{"formula": "Ba16LaMn7O32", "sg": "C2/m", "xc": "r²SCAN+U", "compression modulus [GPa]": 98}
{"formula": "Ni8InSn8O48B15", "sg": "R3, No. 146", "xc": "r²SCAN+U", "volume per atom [A^3/atom]": 10}
{"formula": "VSiO3", "sg": "C2/c", "case": "(010) surface", "xc": "r²SCAN", "surface energy γ [J/m²]": 1.4}
{"formula": "V8NH2 (001) surface", "sg": "C2/m, No. 12", "xc": "r²SCAN", "E_vac − E_F [eV]": 4.5}
{"formula": "Zn9Mg15Se16S8", "sg": "P1, No. 1", "case": "no spin", "xc": "r²SCANh", "volume per atom [A^3/atom]": 24}
{"formula": "barium tantalum oxide BaTa6O16", "sg": "Amm2, No. 38", "case": "Sn(Ta) defect", "xc": "r²SCAN, against HSE06's band edges", "acceptor transition level relative to the valence band maximum [eV]": 0.41, "min(E_T − E_V, E_C − E_T) for the deepest defect level [eV]": 0.41}
{"formula": "HfSi26C27", "sg": "F-43m, No. 216", "xc": "r²SCANh", "volume per atom [A^3/atom]": 10}
{"formula": "Zr2Zn2Al", "sg": "I4/mmm", "xc": "r²SCAN", "calculated density [g cm⁻³]": 6.37, "energy above the lowest-energy combination of other phases [meV atom⁻¹]": 91, "E_coh [eV atom⁻¹]": 3.94, "electronic density of states at the Fermi level N(E_F) [per eV per atom]": 0.51}
{"formula": "mercury zinc iron telluride Hg8Zn3FeTe12", "sg": "P1, No. 1", "xc": "r²SCAN+rVV10", "compression modulus [GPa]": 46}
{"formula": "titanium gallium nitride Ti3GaN", "sg": "Cmcm, No. 63", "case": "(130) facet", "xc": "r²SCAN", "remark": "on (130), with the saddle 0.59 eV below the gas", "dissociative adsorption barrier of gas-phase H2O (r2SCAN) [eV]": 0.00}
{"formula": "lanthanum iridium silicide La16IrSi11", "sg": "P-4, No. 81", "xc": "r²SCAN", "calculated density [g cm⁻³]": 5.60, "energy above the lowest-energy combination of other phases [meV atom⁻¹]": 19, "E_coh [eV atom⁻¹]": 5.08, "electronic density of states at the Fermi level N(E_F) [per eV per atom]": 0.24}
{"formula": "intermetallic Pd3Pt4", "sg": "P63/m, No. 176", "xc": "r²SCAN", "calculated density [g cm⁻³]": 17.17, "energy above the lowest-energy combination of other phases [meV atom⁻¹]": 67, "E_coh [eV atom⁻¹]": 4.97, "electronic density of states at the Fermi level N(E_F) [per eV per atom]": 1.75}